Computed values

BCl<sub>3</sub> adsorption complex on clean Ag(111), coverage 0.87 per nm², intact; r2SCAN+rVV10; d<sub>min</sub>(Cl_ads···Ag_surf), nonbonded 3.28 Å; maximum change in B–Cl bond length upon adsorption 0.003 Å